{"compound": "W3Se2S3Te", "space_group": "Cm", "method": "vdW-DF", "remark": "doubtful: it includes the strain energy of another functional's geometry", "W3Se5Te–W3S5Te mixing energy (Cm endmembers as reference) [meV/atom]": -2.779}